Within DFT (PBEsol), a neutral Rh-on-Zn antisite in Ca2Rh3Zn (R-3m) (24-atom cell, from the pure elements) is found to have a formation energy of 0.1 eV.
MgZnSnO4 (Cm) was studied in hybrid DFT (HSE06), where its calculated widest gap near the Fermi level equals 2.012 eV and its calculated gap between filled and empty levels equals 2.012 eV.
Within hybrid DFT (HSE06), the InCuGa2O4(11-20) surface (P-6m2) (4.5-Å-thick slab) is found to have a calculated band gap of 0.9 eV.
Within PBEsol+U, the TiGeO4(001) surface (P2_1/c) (7.4-Å-thick slab) is found to have an electron affinity of 4.2 eV.